Computed values

At the LDA on r²SCAN+rVV10 geometries level, a free-standing (100) film of 6 cation layers cut from antipolar orthorhombic (Pbca) HfO2 (indexed on a 10.0 × 5.2 × 5.0 Å cell, with 1 × (3 O replaced by 2 N) on each face per 26 Å² cell) (remark: not checked against measurements) shows a surface energy γ (mean of both faces, relative to the crystal and free NH3 and H2O at 0 K) of 5.30 J/m^2, an energy measured from bulk monoclinic (P21/c) and reservoirs of free NH₃ and H₂O at 0 K of 1479.4 meV per cation, a parent-crystal ΔE vs. bulk monoclinic (P21/c) of 28.9 meV per cation, an energy of the substituted film plus released H₂O minus that of the bare film plus consumed NH₃, per 3 O replaced by 2 N of 5.145 eV and an absolute vacuum-level difference between the two surfaces of 0.00 eV.

At the LDA on r²SCAN+rVV10 geometries level, an unsupported 8-cation-layer (101) slab cleaved from ferroelectric o-Hf₀.₅Zr₀.₅O₂ (Pca21) (polar axis c, Hf and Zr in alternate planes, with 2 H2O taken up on each face and 1 × (H⁺ taken off on the positive face and H⁺ added on the negative face) per 37 Å² cell) (remark: not checked against measurements) shows a surface energy γ (mean of both faces, relative to the crystal and free H2O at 0 K) of 0.13 J/m^2, an energy above the monoclinic bulk (space group P21/c), with H₂O referenced to the free molecule at 0 K of 80.4 meV per cation, a parent-crystal ΔE vs. bulk monoclinic (P21/c) of 43.3 meV per cation and a total adsorption energy E_ads of H₂O per cell, referenced to the clean film (negative = exothermic) of -8.851 eV.

At the r²SCAN on r²SCAN+rVV10 geometries level, a free-standing (001) slab of tetragonal (P42/nmc) ZrO₂ with 3 cation layers (indexed on a 3.6 × 3.6 × 5.2 Å cell, bare) (remark: not checked against measurements) shows a surface energy γ (mean of both faces) of 1.35 J/m^2, an energy with respect to the bulk monoclinic (P21/c) phase of 803.9 meV per cation, a parent-crystal ΔE vs. bulk monoclinic (P21/c) of 79.8 meV per cation and an absolute vacuum-level difference between the two surfaces of 0.01 eV.

At the PBEsol on r²SCAN+rVV10 geometries level, a free-standing brookite TiO₂(111) slab with 5 cation layers (indexed on a 9.2 × 5.4 × 5.1 Å cell, bare) (remark: not checked against measurements) shows a surface energy γ (mean of both faces) of 0.89 J/m^2 and an absolute vacuum-level difference between the two surfaces of 0.00 eV.

At the optB88-vdW//rev-vdW-DF2 level, dinickel silicide(101) surface (space group Pnma) (outer planes as cut: Ni/Si/Ni/Ni at depths of 0.0/0.3/0.5/0.6 Å, axes: 5.0 × 3.7 × 7.0 Å) (remark: not checked against measurements) shows a surface energy γ of 1.96 J/m^2.